{"compound": "tin diselenide/Bi2Te2Se vdW heterojunction", "method": "r2SCAN+rVV10", "E_b [meV Å⁻²]": 13.5, "separation between the two sheets [Å]": 3.55, "interlayer dipole step [eV]": 0.0809}